hexagonal close-packed Ca
functional: MEAM (force field)
remark: doubtful
energy relative to the I4/mmm structure: -21.18 meV/atom

orthorhombic Nb2O5 (Pmmn)
functional: DFT-PBE
energy relative to the I4/mmm structure: -117.0 meV/atom

orthorhombic Ta2O5 (Pmmn)
functional: DFT (LDA)
remark: doubtful
energy relative to the I4/mmm structure: -232.0 meV/atom

β-quartz SiO2
functional: DFT-PBE
energy relative to the I4/mmm structure: -2.20 meV/atom

orthorhombic BaO2 (Pnma)
functional: DFT-PBE
remark: doubtful: this method may have relaxed the cell to another structure than the given one
energy relative to the I4/mmm structure: 13.99 meV/atom

monoclinic WN (C2/m)
functional: PET-OMAD-S (machine-learned potential)
remark: doubtful
energy relative to the I4/mmm structure: 0.09 meV/atom

cubic Cu (Fm-3m)
functional: PW91
remark: doubtful: it includes the strain energy of another functional's geometry
energy relative to the I4/mmm structure: -39.31 meV/atom

hexagonal CuO (P63mc)
functional: MACE-MPA-0 (machine-learned potential)
remark: doubtful: it includes the strain energy of another functional's geometry
energy relative to the I4/mmm structure: -9.59 meV/atom